DFT results

Compound & Symmetry & Method & Computed band gap E$_g$ [eV] \\
\hline
K$_2$Ba$_5$Mg$_4$Mn$_8$As$_{12}$ & P$\bar{3}$m1 & r2SCAN+rVV10 & 0.00 \\